First-principles data

r2SCAN gives diffusion of the interstitial C along the coincidence interface of tetragonal MoSi2(110) with Ti-terminated TiN(111) (matched at 4:9 surface cells, rotated by 0.1°, TiN strained by 0.9% and 0.6%) (remark: this method missed its lab check; an idealized interface) an E_seg relative to the same defect in bulk MoSi₂ (negative = bound) of -3.68 eV.